- a-Se-As-Si (17 at.% As and 11.5 at.% Si, balance Se): a learned potential mass density (ρ) 3.818 g/cm3, atom density 31.74 atoms/nm³, average coordination number 2.402
- amorphous zirconium yttrium lanthanum oxide (Zr0.65Y0.21La0.14O1.825): r2SCAN with HSE06's shift (remark: a learned potential made the glass) computed optical band gap Eg from the Tauc plot 5.12 eV, n (λ = 633 nm) 2.132
- amorphous La75Al25 oxide: DFT (r2SCAN) (remark: a learned potential made the glass) εs 22.4
- amorphous Zn67Ge25In8 oxide: DFT (r2SCAN) (remark: a learned potential made the glass) εs 11.4
- a-Ti-Hf-Si-O (cation ratio Ti:Hf:Si = 62:21:17): DFT (r2SCAN) (remark: a learned potential made the glass) εs 19.6
- amorphous Hf77Sr23 oxide: r2SCAN+rVV10 (remark: a learned potential made the glass) mass density (ρ) 8.107 g/cm3, Young's modulus E 113 GPa, avg. CN of cations 6.37, mean bond length 2.219 angstrom, formation energy E_f -3.65 eV atom⁻¹
- amorphous silicon aluminum magnesium oxide (Si0.46Al0.36Mg0.18O1.64): r2SCAN+rVV10 (remark: a learned potential made the glass) mass density (ρ) 2.757 g/cm3, Young's modulus E 103 GPa, avg. CN of cations 4.30, mean bond length 1.773 angstrom, formation energy E_f -3.05 eV atom⁻¹
- amorphous hafnium tantalum niobium zirconium oxide (Hf0.39Ta0.27Nb0.23Zr0.11O2.25): r2SCAN with HSE06's shift (remark: a learned potential made the glass) computed optical band gap Eg from the Tauc plot 4.55 eV, n (λ = 633 nm) 2.118
- a-Si0.11B0.507N0.384:H (27 at.% H, density 1.893 g/cm³): DFT (r2SCAN) (remark: a learned potential made the glass) εs 6.13
- amorphous zinc gallium oxide (Zn0.6Ga0.4O1.2): r2SCAN with HSE06's shift (remark: a learned potential made the glass) n (λ = 633 nm) 1.962
- a-Se-Ge-Ga (29 at.% Ge and 14 at.% Ga, balance Se): r2SCAN+rVV10 (remark: a learned potential made the glass) mass density (ρ) 4.671 g/cm3, Young's modulus E 26.9 GPa, average coordination number 2.99, mean bond length 2.472 angstrom, formation energy E_f -0.310 eV atom⁻¹
- amorphous silicon calcium oxide (Si0.66Ca0.34O1.66): r2SCAN+rVV10 (remark: a learned potential made the glass) mass density (ρ) 2.666 g/cm3, Young's modulus E 68.6 GPa, avg. CN of cations 4.63, mean bond length 1.950 angstrom, formation energy E_f -3.13 eV atom⁻¹
- a-Ti-Zr-O (cation ratio Ti:Zr = 68:32): r2SCAN with HSE06's shift (remark: a learned potential made the glass) computed optical band gap Eg from the Tauc plot 4.15 eV, n (λ = 633 nm) 2.326
- amorphous niobium silicon oxide (Nb0.87Si0.13O2.435): r2SCAN+rVV10 (remark: a learned potential made the glass) avg. CN of cations 5.27, mean bond length 1.915 angstrom, formation energy E_f -2.83 eV atom⁻¹
- amorphous Fe59B21Ni20: DFT (r2SCAN) (remark: a learned potential made the glass) mass density (ρ) 7.592 g/cm3, average coordination number 12.2, mean bond length 2.451 angstrom, formation energy E_f -0.00826 eV atom⁻¹
- amorphous Zn43Sn38Ga19 oxide: DFT (r2SCAN) (remark: a learned potential made the glass) εs 14.8
- amorphous hafnium scandium tantalum oxide (Hf0.61Sc0.28Ta0.11O1.915): r2SCAN+rVV10 (remark: a learned potential made the glass) mass density (ρ) 7.936 g/cm3, Young's modulus E 135 GPa, avg. CN of cations 6.19, mean bond length 2.094 angstrom, formation energy E_f -3.66 eV atom⁻¹
- amorphous hafnium aluminum silicon oxide (Hf0.55Al0.25Si0.2O1.875): r2SCAN with HSE06's shift (remark: a learned potential made the glass) computed optical band gap Eg from the Tauc plot 5.79 eV, n (λ = 633 nm) 1.890
- amorphous lanthanum hafnium aluminum oxide (La0.39Hf0.37Al0.24O1.685): r2SCAN+rVV10 (remark: a learned potential made the glass) mass density (ρ) 6.826 g/cm3, Young's modulus E 111 GPa, avg. CN of cations 6.14, mean bond length 2.234 angstrom, formation energy E_f -3.64 eV atom⁻¹
- amorphous indium zinc tungsten tin oxide (In0.43Zn0.26W0.2Sn0.11O1.725): r2SCAN with HSE06's shift (remark: a learned potential made the glass) computed optical band gap Eg from the Tauc plot 3.24 eV, n (λ = 633 nm) 2.078
- amorphous Bi69Ti31 oxide: r2SCAN with HSE06's shift (remark: a learned potential made the glass) computed optical band gap Eg from the Tauc plot 3.41 eV, n (λ = 633 nm) 2.422
- amorphous Co-Y-B-Si alloy (21 at.% Y, 11 at.% B and 9 at.% Si, balance Co): DFT (r2SCAN) (remark: a learned potential made the glass) mass density (ρ) 6.635 g/cm3, average coordination number 11.5, mean bond length 2.679 angstrom, formation energy E_f -0.139 eV atom⁻¹
- a-Te-Si-In (22 at.% Si and 17 at.% In, balance Te): r2SCAN with HSE06's shift (remark: a learned potential made the glass) n (λ = 1550 nm) 3.044
- a-Te-Ge-Se-Ga (25 at.% Ge, 21 at.% Se and 12 at.% Ga, balance Te): DFT (r2SCAN) (remark: a learned potential made the glass) εs 20.8